Crystal & Symmetry & Case & Functional & E$_{form}$ [eV] \\
\hline
calcium beryllium germanide (CaBe$_2$Ge$_2$) & P4/nmm & neutral calcium antisite on the germanium site (5-fold site), 30-atom cell, chemical potentials of the pure elements & PBE & 3.02 \\
Ge$_3$Si$_3$N$_8$ & R$\bar{3}$m & neutral germanium antisite on the silicon site (6-fold site), 28-atom cell, chemical potentials of the pure elements & PET-OMAD-S+D3(BJ) (machine-learned potential) & 2.56 \\